Simulation summary

SrMgP₃O₂N₅ (P2₁/c), temp. 300 K | DFT (r2SCAN) | lattice thermal conductivity within one 100 nm grain (a) 2.9 W/(m K) | lattice thermal conductivity within one 100 nm grain (b) 2.7 W/(m K) | lattice thermal conductivity within one 100 nm grain (c) 2.3 W/(m K)
Ta₃W (Immm) | DFT (r2SCAN) | superconducting gap 0.23 meV | gap spread 53 % | London penetration depth 36 nm | coherence length 360 nm | Sommerfeld coefficient with phonon enhancement 12 mJ/(K² mol of formula units) | states of both spins at Fermi level 0.85 per eV per atom